Computed values

[r²SCAN+rVV10] Ti3Cu2ZnGa6 (P4/mmm): density = 7.30 g/cm³, energy above competing phases = -7 meV/atom, cohesive energy = 4.00 eV/atom, states at Fermi level = 0.36 per eV per atom
[r²SCAN] Y2ZnSe4 (Fd-3m): density = 4.93 g/cm³, energy above competing phases = 49 meV/atom, cohesive energy = 4.60 eV/atom
[PBEsol] BaSrSiO4 (P212121): density = 5.18 g/cm³
[r²SCAN] Cd2TaN3 (Cmc21): density = 8.06 g/cm³, energy above competing phases = 129 meV/atom, cohesive energy = 4.52 eV/atom
[r²SCAN] Mn2CoAu (P4/nmm): density = 10.78 g/cm³, energy above competing phases = 52 meV/atom, cohesive energy = 3.87 eV/atom, states at Fermi level = 0.31 per eV per atom
[r²SCAN] Be2BPN4 (I-4): density = 3.33 g/cm³, energy above competing phases = 30 meV/atom, cohesive energy = 5.73 eV/atom
[r²SCAN+rVV10] Be5Sb2Te4 (C2221): density = 5.04 g/cm³, energy above competing phases = 49 meV/atom, cohesive energy = 3.47 eV/atom
[r²SCAN] aluminum (P-3m1): density = 2.69 g/cm³, energy above competing phases = 52 meV/atom, cohesive energy = 3.54 eV/atom, states at Fermi level = 0.36 per eV per atom [measured: Al (fcc, Fm-3m): cohesive energy = 3.38 eV per atom (heat of atomization); Al (phase not stated): density = 2.7 g/cm³ (4.2 K, 99.7% purity)]
[r²SCAN] Sc5Ti3N8 (R-3m): density = 4.73 g/cm³, energy above competing phases = 4 meV/atom, cohesive energy = 6.62 eV/atom, states at Fermi level = 0.27 per eV per atom
[r²SCAN+rVV10] CsAlWSi2N5 (P3m1): density = 3.77 g/cm³, energy above competing phases = 61 meV/atom, states at Fermi level = 0.19 per eV per atom
[r²SCAN] Y2Be2O5 (C2/c): density = 4.99 g/cm³, energy above competing phases = 77 meV/atom, cohesive energy = 6.74 eV/atom
[r²SCAN+rVV10] Ba5Ti3O10(O2) (P4/nmm): density = 5.87 g/cm³, energy above competing phases = 23 meV/atom, cohesive energy = 6.22 eV/atom
[r²SCAN] Ni3AuN (P63/mmc): density = 11.56 g/cm³, energy above competing phases = 101 meV/atom, cohesive energy = 4.38 eV/atom, states at Fermi level = 0.89 per eV per atom
[r²SCAN] Mg3NF3 (Pm-3m): density = 3.24 g/cm³, energy above competing phases = -15 meV/atom, cohesive energy = 4.61 eV/atom [measured: density = 3.18 g/cm³ (cubic, X-ray density, powder X-ray diffraction)]
[r²SCAN+U+rVV10] copper germanate (C2/m): density = 5.40 g/cm³, energy above competing phases = 51 meV/atom [measured: CuGeO3 (Pmma): density = 5.1 g/cm³ (300 K)]
[r²SCAN] Y2CoAl (P63/mmc): density = 4.62 g/cm³, energy above competing phases = 149 meV/atom, cohesive energy = 4.30 eV/atom, states at Fermi level = 0.80 per eV per atom